Simulation summary

* TiN(100) (clean surface), reaction RuCpEt(CO)2 → Ru(C5H5)(CO)2* + Et* (RuCpEt(CO)2 = dicarbonyl(cyclopentadienyl)(ethyl)ruthenium) at a full inhibitor layer of butanethiol (bound by BuSH → C4H9S* + ½ H2; 5.6 per nm²), slab cell with a surface area of 1.78 nm²: optB88-vdW//r2SCAN+rVV10 (remark: not checked against measurements; from a constrained structure, not a true saddle; its electronic state is in doubt; the reference layer relaxed to a lower form) transition-state energy relative to the adsorbed state 5.68 eV